clean anatase TiO₂(101), surface Ti atom (bonded to 5 O, and to F of the adsorbate; 0.7 Å below the adsorbate-free surface's top heavy atom; one of 2 alike) beside intact adsorbed SiF4, adsorbate coverage of 0.86 per nm² by PBEsol ΔSCF on r²SCAN+rVV10 geometries (remark: its lab check passed, but had no case like this; at best metastable, as a reacted form is lower; less sure for a transition metal in a compound) => Ti 2p3/2 CLS relative to the substrate component 0.04 eV
pristine TiN (100) facet, surface Ti atom (bonded to 5 N, and to N of the adsorbate; 0.1 Å below the adsorbate-free surface's top heavy atom) beside the adsorbed product of the step SiH2(NHtBu)2 → SiH2(NHtBu)* + NHtBu*, adsorbate coverage of 0.86 per nm² by r²SCAN ΔSCF on r²SCAN+rVV10 geometries (remark: its lab check passed, but had no case like this; the program warned about the relaxation's electronic state; the product may have lower forms) => Ti 2p3/2 CLS relative to the substrate component 0.00 eV, initial-state part of BE(Ti 2p3/2) − BE(substrate Ti 2p3/2) 0.09 eV, final-state component of the Ti 2p3/2 CLS (referenced to the substrate line) -0.09 eV
bare C54-TiSi2(001), surface Ti atom (bonded to 8 Si, and to Cl of the adsorbate; level with the adsorbate-free surface's top heavy atom; one of 3 alike) beside reacted WCl5 (split into Cl4W (on Si and Ti) and Cl (on Ti)), coverage 0.64 per nm² by RPBE ΔSCF on r²SCAN+rVV10 geometries (remark: its lab check passed, but had no case like this; the thin slab distorts; the surface is metastable, as it has a lower form; other products may be lower) => Ti 2p3/2 CLS relative to the substrate component 0.56 eV